Simulation summary

Formula	System	Method	Remark	Result
hydroxylated α-cristobalite SiO$_{2}$(101) (single silanols, 4.9 OH/nm²)	band of the C-C stretch of CH bonded to two C and Hf (mixed with the bend of CH bonded to two C and Hf; C-C stretch of CH3 bonded to C; the 3rd highest in wavenumber of 3 such; 2 modes per cell) at the reacting site after the step O-H* + Hf(MeCp)2Me(OMe) → O-Hf(MeCp)2Me* + MeOH, 1.6 nm² cell	rev-vdW-DF2	the product may have lower forms	mean length of the stretching bonds 1.420 Å
gas-phase dissociative ionization e⁻ + ZnEt(iPr) → Zn(iPr) + C2H5⁺ + 2 e⁻	-	CCSD(T)//ωB97X-D3(BJ)	not checked against measurements	thermochemical threshold energy at 0 K 10.94 eV
Ge	Al$_\text{Ge}$–O$_\text{i}$, at the measured lattice, charge -1, Cs symmetry, local vibrational mode: the highest of 4, shared by the defect's Al and O	r2SCAN	-	isotope shift of the harmonic wavenumber (¹⁸O in place of ¹⁶O at the defect's O) -43.7 cm-1
InAs (F-43m) with Sn on 6.25% of the As sites (1.1×10²¹ cm⁻³)	periodic array of neutral dopants, at the undoped r2SCAN+rVV10 lattice, no spin-orbit coupling	TASK on r²SCAN geometries	not checked against measurements	Fermi level below the valence band edge 0.225 eV; Fermi level below the conduction band edge 0.738 eV
fourth transition state in the aqueous cleavage of the Ti-O bond of Ti(OH)3-OTi(OH)3 (a cluster model of TiO2) by HF2⁻ with NH4⁺	3 further explicit waters, etchant at 1 mol/L, its parts already together, a path on which the metal first binds the new group; at this point: Ti-O breaks	B3LYP-D4/C-PCM	-	Ti-O distance (bond to the leaving group) 2.894 Å; magnitude of the imaginary frequency 94 cm-1
otherwise clean InAs(110)	reaction AsH2* + H* → AsH* + H2(g) (elimination from an adsorbed fragment; the group's H leaves with the other site's H, and its As atom bonds to that site) at two bonded surface atoms (In-AsH2 and As-H), 1.57 nm² cell	r²SCAN+rVV10	the surface rearranged as it relaxed	length of the new As-As bond in the product 2.50 Å
La/Na co-substituted Sr$_{4}$Ti$_{3}$O$_{10}$ (Ruddlesden-Popper phase, 2 La and 2 Na replacing Sr in 2 f.u.)	lowest arrangement found, stress-free, space group Pc, the ideal Ruddlesden-Popper cell's axes a ≤ b	LDA	the same calculation in PBEsol on the r2SCAN+rVV10 structure missed its lab check; the Ruddlesden-Popper cell can't hold tilts that may lower it; its symmetry isn't settled	optical permittivity along a 5.59; optical permittivity along b 5.59; optical permittivity along c 5.06
bare Ru(0001)	N atom (bonded to 2 C and W) of intact adsorbed W(NtBu)2(NMe2)2, coverage 0.63 per nm²	RPBE ΔSCF on r²SCAN+rVV10 geometries	not checked against measurements; partly dissociated, with a bond stretched by over 18%; at best metastable, as a reacted form is lower	core-level N 1s binding-energy shift (relative to N bonded to 2 C and W in gaseous W(NtBu)2(NMe2)2, after adding the adsorbate-free surface's work function) -0.29 eV